t-ZrO₂, point defect Se_{O}; DFT-r2SCAN (remark: this charge state isn't settled); Q_Bader(Se), q = +6: 1.98 e; Q_Bader(Se), q = +2: -0.04 e; Q_Bader(Se), q = 0: -1.03 e; Q_Bader(Se), q = -2: -1.04 e; Q_Bader(Se), q = -4: -1.10 e